Calculated properties

The Sb(3d5/2) photoemission peak of monoclinic BiSbTe3 (P2/m, no. 10) was studied in HSE06, where its binding energy from the valence band top equals 526.01 eV.
Within r²SCAN+rVV10, tetragonal SrThP2S8 (P4_2/mbc, no. 135) is found to have a rms displacement along one axis at 298 K (Sr) of 0.121 Å, a rms displacement along one axis at 298 K (Th) of 0.099 Å, a rms displacement along one axis at 298 K (P) of 0.103 Å and a rms displacement along one axis at 298 K (S) of 0.121 Å.
Within r²SCAN and r²SCAN+rVV10, Ga4SnSe7 (Pc) is found to have a static dielectric constant of 14.8.
Within r²SCAN + spin-orbit coupling, CB electrons in triclinic selenium monosulfide (P1, no. 1) is found to have a Seebeck coefficient at 900 K (doping 1e+18 per cm³) of -742 μV/K, a Seebeck coefficient at 900 K (doping 1e+19 per cm³) of -544 μV/K, a Seebeck coefficient at 900 K (doping 1e+20 per cm³) of -349 μV/K and a Seebeck coefficient at 900 K (doping 1e+21 per cm³) of -173 μV/K.
Within r²SCAN+U+rVV10, monoclinic FeHfCl6 (C2/c, no. 15) (remark: has imaginary modes; without LO-TO splitting) is found to have a highest zone-center phonon of 332 cm-1.
Within r²SCAN + spin-orbit coupling, CB electrons in monoclinic SrSnSe2 (Cm, no. 8) (remark: The undoped crystal's own electrons and holes change the coefficient by 10 μV/K or more up to 10¹⁸ per cm³ at 600 K and up to 10¹⁹ at 900 K, and the second set's often at heavier doping and lower temperature too. Those values hang on the gap, and on giving electrons and holes the same relaxation time. r2SCAN usually makes a gap too narrow. HSE06 gives these bands a gap of 0.62 eV) is found to have a Seebeck coefficient at 300 K (doping 1e+18 per cm³) of -366 μV/K, a Seebeck coefficient at 300 K (doping 1e+19 per cm³) of -178 μV/K and a Seebeck coefficient at 300 K (doping 1e+20 per cm³) of -59 μV/K.
Within r2SCAN, orthorhombic AgScHfS4 (Imma, no. 74) is found to have a strongest infrared line of 210 cm-1, a strongest infrared line's intensity of 813 km/mol, a total infrared intensity of 4052 km/mol and a highest polar longitudinal frequency of 365 cm-1.
cubic Hf2Mn (Fd-3m, no. 227) was studied in r2SCAN, where its mean phonon frequency (Hf) equals 107 cm-1 and its mean phonon frequency (Mn) equals 187 cm-1.